Simulation summary

With DFT (r2SCAN), we obtain for Sc3Pd2Ni (P4/mmm) (-3% uniaxial strain along [110], other dimensions held) a N(E) within ~0.2 eV of EF of 0.569 states/eV per atom and a σ_uniaxial (tensile > 0) of -5.644 GPa.
With DFT (r2SCAN), we obtain for La2NiGa intermetallic (P4/mmm) (remark: doubtful: two programs disagree under PBEsol) a c-axis unscreened plasma energy of 3.817 eV and a bulk resistivity × MFP, c direction of 16.38 10⁻¹⁶ Ω m².